Computed values

According to DFT-HSE06, a complex of substitutional Al on the B site and antisite B on the N sublattice (Al_B–B_N) in h-BN (at the measured lattice, charge +3, spin 1/2, about Cs symmetry, nucleus: B with 2 N at 1.40 to 1.43 Å, 3.01 Å from the atom with the most spin, mean of 2 alike) (remark: in a test radical the isotropic part was over 25% off the all-electron value) has an isotropic ¹¹B hyperfine coupling a of -4.48 MHz and an axial ¹¹B hyperfine coupling b (A∥ = a + 2b) of 2.31 MHz.